Simulation summary

PBEsol predicts that Mg2HfTiO6 in P4/mmm has a calculated density of 5.071 g/cc, a mean nearest-neighbour distance of 2.069 angstrom, a lattice parameter a of 3.945 angstrom, a cell parameter along the c axis of 7.806 angstrom and an average distance from the Mg site to its 12 nearest neighbors of 2.783 angstrom. PBE gives monoclinic ordered Ga0.5In0.5N in Cm, No. 8 a calculated density of 6.423 g/cc, a mean nearest-neighbour distance of 2.021 angstrom, a lattice parameter a of 11.21 angstrom, a cell parameter along the b axis of 3.374 angstrom, a cell parameter along the c axis of 5.899 angstrom and a β (conventional cell) of 99.80 deg. r²SCAN gives tetragonal Nb2TaP3 in I4/mmm, No. 139 a calculated density of 7.852 g/cc, a mean nearest-neighbour distance of 2.494 angstrom, a lattice parameter a of 3.575 angstrom, a cell parameter along the c axis of 15.22 angstrom and an average distance from the P site to its 6 nearest neighbors of 2.532 angstrom. PBE+D3(BJ) gives Ga4SeS3 in P-3m1 (P-3m1 order with 0% unlike pairs) a calculated density of 4.197 g/cc, a mean nearest-neighbour distance of 2.387 angstrom, a lattice parameter a of 3.650 angstrom and a cell parameter along the c axis of 31.14 angstrom. PBEsol gives MoCoNiSi6 in Imm2 a calculated density of 5.163 g/cc, a mean nearest-neighbour distance of 2.326 angstrom, a lattice parameter a of 3.619 angstrom, a cell parameter along the b axis of 6.232 angstrom, a cell parameter along the c axis of 10.90 angstrom and an average distance from the Mo site to its 8 nearest neighbors of 2.541 angstrom. PBEsol predicts that cubic YLu in Pm-3m, No. 221 has a calculated density of 7.415 g/cc, a mean nearest-neighbour distance of 3.373 angstrom, a lattice parameter a of 3.895 angstrom and a minimum nearest-neighbour distance for Lu of 3.373 angstrom. PBEsol gives MnFePd6 in P4/mmm a calculated density of 10.97 g/cc, a mean nearest-neighbour distance of 2.702 angstrom, a lattice parameter a of 3.840 angstrom, a cell parameter along the c axis of 7.688 angstrom and an average distance from the Pd site to its 12 nearest neighbors of 2.716 angstrom. PBE gives cubic NbTl3Se4 in I-43m, No. 217 (-2% biaxial strain in the (110) plane) a calculated density of 6.644 g/cc, a mean nearest-neighbour distance of 2.732 angstrom, a smallest first-neighbour distance of niobium of 2.413 angstrom, a distance from niobium to the furthest atom in its first coordination sphere of 2.422 angstrom and a strain perpendicular to the (110) plane of 2.255 %.